formula  space group  case  functional  result  measured
Pb5SnS6  P-3m1  -  r²SCAN  mean atomic volume 26 Å^3/atom  -
η-Mn3N2  I4/mmm  [001] axis strained uniaxially by -2.4%  PBEsol+DMFT  theoretical bandgap 0.0 eV  -
gamma-InSe  R3m  -  DFT-LDA  theoretical min. direct gap 0.200 eV  smallest direct gap 1.35 eV (rhombohedral)
tetragonal rutile VO2  -  -  SCAN  total magnetic moment per atom 0.3 μ_B/atom  -